Task: estimate the DFT (PBE) result for Cr$_{5}$Si$_{3}$B (P6$_{3}$/mcm).
Answer: density 5.89 g/cm³, energy above competing phases 62 meV/atom, cohesive energy 4.83 eV/atom and states at Fermi level 0.90 per eV per atom

Q: What does r2SCAN meta-GGA give for LiLaAu$_{4}$O$_{8}$ (I$\bar{4}$)?
A: The density is 9.49 g/cm³, the energy above competing phases is -25 meV/atom and the cohesive energy is 4.11 eV/atom.

Task: estimate the r2SCAN meta-GGA result for SrNi$_{4}$Sn$_{2}$ (I4/mcm).
Answer: density 7.84 g/cm³, energy above competing phases 17 meV/atom, cohesive energy 4.13 eV/atom and states at Fermi level 0.66 per eV per atom

Q: What does r2SCAN meta-GGA give for Mg$_{2}$FeGeO$_{6}$ (Cc)?
A: The density is 4.15 g/cm³, the energy above competing phases is 74 meV/atom and the cohesive energy is 5.05 eV/atom.

Task: estimate the r²SCAN+rVV10 result for Co$_{4}$Mn$_{5}$S$_{8}$Cl$_{2}$ (P$\bar{4}$m2).
Answer: density 3.61 g/cm³, energy above competing phases 57 meV/atom and cohesive energy 4.27 eV/atom

Task: estimate the r2SCAN meta-GGA result for NaLi$_{2}$Tl$_{3}$F$_{12}$ (P3).
Answer: density 7.24 g/cm³ and cohesive energy 3.54 eV/atom

Q: What does r2SCAN meta-GGA give for rhombohedral cesium germanium bromide (R3m)?
A: The density is 4.03 g/cm³, the energy above competing phases is -30 meV/atom and the cohesive energy is 2.95 eV/atom.

Q: What does r²SCAN+rVV10 give for strontium hydroxyfluoride (P6$_{3}$mc)?
A: The density is 3.96 g/cm³, the energy above competing phases is 62 meV/atom and the cohesive energy is 4.81 eV/atom.

Q: What does r2SCAN meta-GGA give for stannane (C2/c)?
A: The density is 2.48 g/cm³, the energy above competing phases is 254 meV/atom and the cohesive energy is 2.26 eV/atom.

Q: What does r²SCAN+rVV10 give for Na4BaP2 (R-3m)?
A: The density is 2.77 g/cm³, the energy above competing phases is 19 meV/atom and the cohesive energy is 2.65 eV/atom.

Q: What does r²SCAN+U give for NaTiCl$_{4}$ (P2$_{1}$/c)?
A: The density is 2.46 g/cm³ and the energy above competing phases is 22 meV/atom.

Q: What does r2SCAN meta-GGA give for NaHgTlBi (Pmmm)?
A: The density is 9.65 g/cm³, the energy above competing phases is 66 meV/atom, the cohesive energy is 1.62 eV/atom and the states at Fermi level is 0.38 per eV per atom.

Q: What does r²SCAN+rVV10 give for FeV$_{2}$Se$_{4}$ (C2/m)?
A: The density is 5.92 g/cm³, the energy above competing phases is 21 meV/atom, the cohesive energy is 4.47 eV/atom and the states at Fermi level is 0.19 per eV per atom.

Task: estimate the r²SCAN+D4 result for Si$_{5}$H$_{6}$Cl$_{8}$ (Cm).
Answer: density 1.61 g/cm³ and energy above competing phases 144 meV/atom

Experimentally, BaCoO3 (BaNiO3 type, P63/mmc) has a density of 6.1 g/cm³.
Task: estimate the r²SCAN+U result for BaCoO3 (Cmc21).
Answer: density 4.77 g/cm³

Q: What does r2SCAN meta-GGA give for La$_{2}$Y$_{3}$Sb$_{3}$As (P6$_{3}$/mcm)?
A: The density is 6.35 g/cm³, the energy above competing phases is 93 meV/atom, the cohesive energy is 4.73 eV/atom and the states at Fermi level is 0.72 per eV per atom.